Computed values

When C on O's site next to Ge on Al's site in α-Al2O3 in R-3c (charge +1, C1 symmetry) is calculated with r2SCAN, the d(C–Ge) at the defect is 1.859 Å and the net μ_spin is 2 Bohr magnetons.